Crystal	Space group	Method	Mean Bader basin volume (Ba) [Å³]	Mean Bader basin volume (Fe) [Å³]	Mean Bader basin volume (In) [Å³]	Mean Bader basin volume (O) [Å³]
BaFe4InO7	P21	r2SCAN+U	23.9	10.7	11.8	13.7